Calculations on non-crystalline Si₀.₇₆Al₀.₂₄OxNy (N/(N+O) = 0.34) with r²SCAN+rVV10 (remark: a learned potential made the glass) yield a density of 2.695 g cm⁻³, a Young's modulus of 135 GPa, an average cation coordination number of 4.02, a mean bond length ⟨d⟩ of 1.711 Å and a formation energy relative to the pure elements of -2.26 eV atom⁻¹.

Calculations on non-crystalline Ge₃₁Sb₃₃Te₃₆ with r²SCAN+rVV10 (remark: a learned potential made the glass) yield a density of 5.754 g cm⁻³, a Young's modulus of 30.9 GPa, a CN_avg of 3.04, a mean bond length ⟨d⟩ of 2.744 Å and a formation energy relative to the pure elements of 0.0840 eV atom⁻¹.

Calculations on a-B₃₃Fe₆₁Nb₆ with r2SCAN meta-GGA (remark: a learned potential made the glass) yield a density of 7.180 g cm⁻³, a CN_avg of 11.8, a mean bond length ⟨d⟩ of 2.418 Å and a formation energy relative to the pure elements of -0.0500 eV atom⁻¹.

With r²SCAN+rVV10, we obtain for amorphous Si26Ge5Se56S13 (remark: a learned potential made the glass) a density of 3.210 g cm⁻³, a Young's modulus of 14.2 GPa, a CN_avg of 2.61, a mean bond length ⟨d⟩ of 2.276 Å and a formation energy relative to the pure elements of -0.378 eV atom⁻¹.

With r²SCAN+rVV10, we obtain for amorphous In43Ge30Sn14Ga13 oxide (remark: a learned potential made the glass) a density of 6.010 g cm⁻³, a Young's modulus of 105 GPa, an average cation coordination number of 5.24, a mean bond length ⟨d⟩ of 2.021 Å and a formation energy relative to the pure elements of -1.80 eV atom⁻¹.

With r²SCAN+rVV10, we obtain for amorphous Si61Ba30B9 oxide (remark: a learned potential made the glass) a density of 3.554 g cm⁻³, a Young's modulus of 52.3 GPa, an average cation coordination number of 5.00, a mean bond length ⟨d⟩ of 2.152 Å and a formation energy relative to the pure elements of -3.07 eV atom⁻¹.

Calculations on non-crystalline SiO₂-La₂O₃-ZnO (22 mol% La₂O₃ and 7.3 mol% ZnO, balance SiO₂) with r²SCAN+rVV10 (remark: a learned potential made the glass) yield a density of 4.227 g cm⁻³, a Young's modulus of 75.4 GPa, an average cation coordination number of 5.16, a mean bond length ⟨d⟩ of 2.091 Å and a formation energy relative to the pure elements of -3.24 eV atom⁻¹.

Calculations on non-crystalline In₀.₅₄Zn₀.₃₈Sn₀.₀₈O₁.₃₅ with r²SCAN+rVV10 (remark: a learned potential made the glass) yield a density of 6.505 g cm⁻³, a Young's modulus of 105 GPa, an average cation coordination number of 5.11, a mean bond length ⟨d⟩ of 2.098 Å and a formation energy relative to the pure elements of -1.71 eV atom⁻¹.

With r²SCAN+rVV10, we obtain for amorphous Sb31Ge20Sn6Te43 (remark: a learned potential made the glass) a density of 5.817 g cm⁻³, a Young's modulus of 26.7 GPa, a CN_avg of 2.91, a mean bond length ⟨d⟩ of 2.821 Å and a formation energy relative to the pure elements of 0.0350 eV atom⁻¹.

Calculations on amorphous Sn5Se95 with r²SCAN+rVV10 (remark: a learned potential made the glass) yield a density of 4.280 g cm⁻³, a Young's modulus of 12.4 GPa, a CN_avg of 2.12, a mean bond length ⟨d⟩ of 2.401 Å and a formation energy relative to the pure elements of 0.0446 eV atom⁻¹.

Calculations on non-crystalline Sb₁₀Si₃₉Te₅₁ with r²SCAN+rVV10 (remark: a learned potential made the glass) yield a density of 4.398 g cm⁻³, a Young's modulus of 23.2 GPa, a CN_avg of 2.88, a mean bond length ⟨d⟩ of 2.548 Å and a formation energy relative to the pure elements of 0.0476 eV atom⁻¹.

With r²SCAN+rVV10, we obtain for non-crystalline Sc₂O₃-Ta₂O₅-HfO₂-ZrO₂ (28.1 mol% Sc₂O₃, 28.1 mol% Ta₂O₅ and 7.8 mol% ZrO₂, balance HfO₂) (remark: a learned potential made the glass) a density of 6.955 g cm⁻³, a Young's modulus of 127 GPa, an average cation coordination number of 6.04, a mean bond length ⟨d⟩ of 2.063 Å and a formation energy relative to the pure elements of -3.48 eV atom⁻¹.

With a learned potential, we obtain for non-crystalline La₀.₄₈Si₀.₄₇Ti₀.₀₅OxNy (N/(N+O) = 0.4) a density of 4.838 g cm⁻³, a number density n of 68.72 atoms/nm³ and an average cation coordination number of 5.532.

Calculations on non-crystalline Hf₀.₆₃Zr₀.₃Ti₀.₀₇O₂ with r²SCAN+rVV10 (remark: a learned potential made the glass) yield a density of 7.815 g cm⁻³, a Young's modulus of 145 GPa, an average cation coordination number of 6.36, a mean bond length ⟨d⟩ of 2.102 Å and a formation energy relative to the pure elements of -3.67 eV atom⁻¹.

Calculations on non-crystalline Ge₄₃Se₅Sn₁₃Te₃₉ with r²SCAN+rVV10 (remark: a learned potential made the glass) yield a density of 5.612 g cm⁻³, a Young's modulus of 31.5 GPa, a CN_avg of 3.17, a mean bond length ⟨d⟩ of 2.720 Å and a formation energy relative to the pure elements of 0.0108 eV atom⁻¹.

Calculations on non-crystalline Si₄₄Te₅₆ with r²SCAN+rVV10 (remark: a learned potential made the glass) yield a density of 4.153 g cm⁻³, a Young's modulus of 23.4 GPa, a CN_avg of 2.89, a mean bond length ⟨d⟩ of 2.499 Å and a formation energy relative to the pure elements of 0.0439 eV atom⁻¹.

With r²SCAN+rVV10, we obtain for non-crystalline Al₂O₃-La₂O₃-ZrO₂ (34.6 mol% La₂O₃ and 13.1 mol% ZrO₂, balance Al₂O₃) (remark: a learned potential made the glass) a density of 4.715 g cm⁻³, a Young's modulus of 104 GPa, an average cation coordination number of 5.48, a mean bond length ⟨d⟩ of 2.155 Å and a formation energy relative to the pure elements of -3.47 eV atom⁻¹.

Calculations on non-crystalline As₁₇Ge₁₂Sb₂₇Se₄₄ with r²SCAN+rVV10 (remark: a learned potential made the glass) yield a density of 4.997 g cm⁻³, a Young's modulus of 21.2 GPa, a CN_avg of 2.72, a mean bond length ⟨d⟩ of 2.567 Å and a formation energy relative to the pure elements of -0.0973 eV atom⁻¹.

With r²SCAN+rVV10, we obtain for non-crystalline Sb₂₀Se₆₄Si₁₆ (remark: a learned potential made the glass) a density of 4.294 g cm⁻³, a Young's modulus of 16.0 GPa, a CN_avg of 2.58, a mean bond length ⟨d⟩ of 2.460 Å and a formation energy relative to the pure elements of -0.296 eV atom⁻¹.

Calculations on non-crystalline As₉Se₉₁ with r²SCAN+rVV10 (remark: a learned potential made the glass) yield a density of 4.245 g cm⁻³, a Young's modulus of 12.3 GPa, a CN_avg of 2.10, a mean bond length ⟨d⟩ of 2.375 Å and a formation energy relative to the pure elements of 0.0618 eV atom⁻¹.

Calculations on non-crystalline In₀.₉₅Zn₀.₀₅O₁.₄₇₅ with r²SCAN+rVV10 (remark: a learned potential made the glass) yield a density of 6.803 g cm⁻³, a Young's modulus of 104 GPa, an average cation coordination number of 5.50, a mean bond length ⟨d⟩ of 2.153 Å and a formation energy relative to the pure elements of -1.75 eV atom⁻¹.

Calculations on amorphous Hf80Y13Al7 oxide with r²SCAN+rVV10 (remark: a learned potential made the glass) yield a density of 8.571 g cm⁻³, a Young's modulus of 142 GPa, an average cation coordination number of 6.24, a mean bond length ⟨d⟩ of 2.112 Å and a formation energy relative to the pure elements of -3.72 eV atom⁻¹.

With r²SCAN+rVV10, we obtain for non-crystalline Y₂O₃/La₂O₃-doped ZrO₂ (12.7 mol% Y₂O₃ and 8.5 mol% La₂O₃) (remark: a learned potential made the glass) a density of 5.594 g cm⁻³, a Young's modulus of 131 GPa, an average cation coordination number of 6.53, a mean bond length ⟨d⟩ of 2.219 Å and a formation energy relative to the pure elements of -3.73 eV atom⁻¹.

With r²SCAN+rVV10, we obtain for non-crystalline La₂O₃-ZrO₂ (46 mol% La₂O₃, balance ZrO₂) (remark: a learned potential made the glass) a density of 5.956 g cm⁻³, a Young's modulus of 94.5 GPa, an average cation coordination number of 6.52, a mean bond length ⟨d⟩ of 2.352 Å and a formation energy relative to the pure elements of -3.71 eV atom⁻¹.